With DFT (r2SCAN), we obtain for GaAl2P2Sb (space group Cm) a computed E_gap of 1.13 eV. With optB88-vdW, we obtain for a neutral Ta vacancy (next to 3 S and 3 Se) in TaMoSSe3 (space group P3m1) (48-atom cell, from the pure elements) (remark: doubtful: it includes the strain energy of another functional's geometry) a defect formation energy of 4.07 eV.